Calculated properties

With DFT-LDA, we obtain for the (010) surface of ZrTiSi2 (space group P21/m) (7.4 Å film) a D(E) averaged from about 0.2 eV below to about 0.2 eV above E_F of 0.591 states/eV per atom.
With PBE+D3(BJ), we obtain for Bi1 S1 Sb1 Se1 Te1 (space group Cm, #8) a m_e* of 0.16 m_e.
With GGA-PBE, we obtain for In substituting for Si (site 4 of 10) in GeSi5 (space group P3m1) (2.5% In) (remark: doubtful: the moment doesn't fit the electron count, so bands are partly filled on this k-mesh) a computed E_LUMO − E_HOMO of 0.000 eV.
With HSE06@PBE, we obtain for the (11-20) surface of BeCdZnSe3 (space group P3m1) (4.0 Å film) a computed VBM–CBM gap of 3.44 eV.
With rev-vdW-DF2, we obtain for a two-dimensional structure of As1 Br1 Sn2 (space group Pmn21, #31) (number of layers: 1) a cleavage energy of 0.30 J/m2.
With DFT-LDA, we obtain for Ga2TeSe (space group R3m) (remark: doubtful: it includes the strain energy of another functional's geometry) an E_form of -0.40 eV/atom.
With GGA-PBEsol, we obtain for the (010) facet of Hf1 O4 W1 (space group Cmmm, #65) (d_slab = 3.5 Å) a D(E) averaged from about 0.2 eV below to about 0.2 eV above E_F of 0.506 states/eV per atom.
With PET-OMat-S (machine-learned potential), we obtain for As2 Ga2 In1 P1 (space group Imm2, #44) a mixing enthalpy with respect to Imm2 Ga3PAs2 and Imm2 In3PAs2 of 6.273 meV atom⁻¹.